Calculated properties

dibarium germanate (Ba₂GeO₄) (I4/mmm); DFT-PBEsol; atomic volume 14.6 Å³/atom
Nb6MoW2Pt3 (Immm); DFT-PBEsol; density ρ 13.52 g/cm³; average nearest-neighbour interatomic distance 2.742 angstrom; unit-cell parameter a 4.529 angstrom; unit-cell parameter b 6.394 angstrom; lattice constant c 13.63 angstrom